Calculated properties

Crystal, Symmetry, Functional, E_form [eV per atom]
La2HgO2S2, P42/nmc, r²SCAN, -2.5